Calculated properties

## RhNi5Pt4Co4 (Pm)
DFT (r2SCAN) results
density of states within about 0.4 eV of the Fermi level: 0.956 states/eV per atom
spin polarisation near the Fermi level: -63.15 %
largest spin moment on one atom: 2.026 μB

## OsTiSr2O6 (Fm-3m), substitutional N on the O site, 1 out of 18
DFT (r2SCAN) results
density of states within about 0.4 eV of the Fermi level: 0.396 states/eV per atom

## GaCoFeTi (F-43m)
DFT (r2SCAN) results
density of states within about 0.4 eV of the Fermi level: 0.273 states/eV per atom

## AlTi5Sb2 (C2/c)
DFT-PBEsol results
density of states within about 0.4 eV of the Fermi level: 0.942 states/eV per atom

## In6IrSe2S (P1)
mBEEF results
density of states within about 0.4 eV of the Fermi level: 0.209 states/eV per atom

## AlGa2Mn3 (Cmmm)
DFT-PBEsol results
density of states within about 0.4 eV of the Fermi level: 0.552 states/eV per atom
spin polarisation near the Fermi level: -35.20 %
largest spin moment on one atom: 2.432 μB

## RhTiSc (P4/nmm), substitutional Fe on the Rh site, 1 out of 8
BEEF-vdW results
density of states within about 0.4 eV of the Fermi level: 1.093 states/eV per atom

## CuCa2N2 (I4/mmm), substitutional Cd on the Cu site, 1 out of 9
hybrid DFT (HSE06) results
density of states within about 0.4 eV of the Fermi level: 0.415 states/eV per atom

## ordered Ga0.8Al0.2As0.2Sb0.8 (R3m), substitutional In on the Al site, 1 out of 4
DFT (LDA) results
density of states within about 0.4 eV of the Fermi level: 0.060 states/eV per atom

## Cu3SbS4 (Pmn21)
HISS results
density of states within about 0.4 eV of the Fermi level: 0.004 states/eV per atom

## CoIrTiSc (F-43m), substitutional W on the Ti site, 1 out of 8
DFT-PBEsol results
density of states within about 0.4 eV of the Fermi level: 0.739 states/eV per atom
spin polarisation near the Fermi level: 13.57 %
net spin moment of the cell: 8.91 μB
largest spin moment on one atom: 1.128 μB

## Ga5NiCoLa (Imm2)
WC results
density of states within about 0.4 eV of the Fermi level: 0.426 states/eV per atom